First-principles data

[r2SCAN ΔSCF energy and orbital transition dipole, with a fixed refractive index] hexagonal boron nitride strained by (+1%, +2%) with C replacing the B atoms at (-1,0), (0,0), (1,0), (1,1) and the N atoms at (-1,-1), (0,-1), (1,0) and with Be replacing the B atom at (0,1): radiative lifetime = 1.63 ns